transition-state theory on RPBE with r2SCAN+rVV10's prefactor predicts that a single adsorbed Cu atom on Cu(100) surface-alloyed with Zn to 25% of the top layer (remark: not checked against measurements; the added element's arrangement is assumed) has a single-path hopping rate in the most favorable direction at 25 °C of 25000 s⁻¹, a single-path hopping rate in the most favorable direction at 100 °C of 1.1e+06 s⁻¹, a single-path hopping rate in the most favorable direction at 250 °C of 8.1e+07 s⁻¹ and a single-path hopping rate in the most favorable direction at 400 °C of 8.8e+08 s⁻¹.